First-principles data

With DFT-HSE06, we obtain for the (101) surface of MgZrN2 (space group I41/amd) (12.0 Å film) a computed band gap of 2.25 eV.
Calculations on Y5Ru4Ni (space group P4/mmm, No. 123) with optB86b-vdW yield a computed band gap of 0.00 eV.
With DFT-HSE06, we obtain for Mg3Y3Ir2Au (space group P-62m) a computed band gap of 0.00 eV.
With DFT-HSE06, we obtain for HfZrRuRh(110) surface (space group F-43m, No. 216) (9.1 Å thick) a computed band gap of 0.00 eV.